Computed values

Ni3Al7(100) surface (Im-3m, no. 229) (terminated by a half-occupied layer of Al over NiAl4) was studied in r2SCAN, where its outward relaxation of surface Al atoms relative to the slab center equals -0.28 Å.
Within HSE06, interstitial H in Mg3Si6P8 (P4332) is found to have a (+/-) CTL above the VBM of 1.85 eV and a (+/-) CTL below the CBM of 0.84 eV.
Within r2SCAN, Mg2Rh3Zn(001) surface (Cmmm, no. 65) (terminated by a half-occupied layer of Rh over Mg2Zn) is found to have a work function φ of 4.0 eV.
Within HSE06, a magnesium dopant on a scandium site in rocksalt scandium mononitride is found to have a (0/-) CTL above the VBM of 0.00 eV and a (0/-) CTL below the CBM of 0.92 eV.
A lanthanum dopant on a strontium site in strontium zinc tungstate (Sr2ZnWO6) (P2_1/c, no. 14) (in the growth regime where the defect forms most readily) was studied in r2SCAN with HSE06 band edges (remark: further charges may be stable; The perfect crystal gains by a distortion that a defect or a carrier set off in another calculation, so it is probably unstable at 0 K, and these numbers are for the undistorted form), where its defect formation energy of the +1 charge state for E_F at the valence band edge equals -3.23 eV and its defect formation energy of the 0 charge state for E_F at the valence band edge equals 0.49 eV.
The complex formed by a carbon vacancy defect and a boron dopant on a silicon site in 3C-silicon carbide (F-43m, no. 216) was studied in HSE06, where its complex binding energy for (B(Si)–Vac(C))^+ from B(Si)^- + Vac(C)^2+ (> 0 is attractive) equals 2.34 eV.
Ac3Si2S8I (C2/c, no. 15) was studied in r2SCAN+rVV10, where its calculated lowest direct energy gap with spin–orbit effects equals 3.37 eV.
The Al_Ga + Ga_Al antisite pair in ordered Ga0.5Al0.5As0.5P0.5 (R3m, no. 160) (charge: 0) was studied in r2SCAN, where its swap energy ΔE_swap for two nearby atoms equals -0.06 eV.
Within r2SCAN with HSE06 band edges, a magnesium dopant on an yttrium site in scheelite-type yttrium orthovanadate (remark: further charges may be stable) is found to have a (0/-) CTL above the VBM of 0.75 eV and a (0/-) CTL below the CBM of 3.65 eV.
I on Te's site in Sr2TeF2 (I4/mmm) was studied in r2SCAN with HSE06 band edges, where its (+/0) CTL above the VBM equals 2.97 eV and its (+/0) CTL below the CBM equals 0.15 eV.
Hydrogen at an interstitial site in Al2Sn(BO3)2F2 (I4_1/amd, no. 141) (in the growth regime where the defect forms most readily) was studied in r2SCAN with HSE06 band edges, where its defect formation energy at mid-gap equals 1.98 eV.
The complex formed by a tin dopant on an indium site and a carbon dopant on an oxygen site in cubic indium sesquioxide was studied in r2SCAN, where its metastable (4+/3+) CTL above the VBM equals 1.27 eV, its metastable (3+/2+) CTL above the VBM equals 1.02 eV, its metastable (2+/+) CTL above the VBM equals 1.64 eV and its metastable (+/0) CTL above the VBM equals 1.38 eV.